First-principles data

formula & method & remark & result \\
\hline
single Sb dopant replacing a host atom 1.2 Å under the Rh(110) surface & BEEF-vdW on rescaled rev-vdW-DF2 geometries & the same calculation in rev-vdW-DF2 missed its lab check on pure metals & substitutional impurity formation energy (μ_Sb set by gaseous SbH$_{3}$ minus 3/2 H$_{2}$, μ_Rh by bulk solid Rh) -2.51 eV; energy change on moving the impurity to this site from an equivalent site 5.2 Å below the surface -0.64 eV \\
single Br dopant replacing a host atom 4.6 Å under the Ru(10$\bar{1}$0) surface & r²SCAN+rVV10 on rescaled rev-vdW-DF2 geometries & the same calculation in rev-vdW-DF2 missed its lab check on pure metals & substitution energy of Br for Ru (Br referenced to gas-phase HBr minus ½ H$_{2}$, Ru to solid Ru) 4.67 eV \\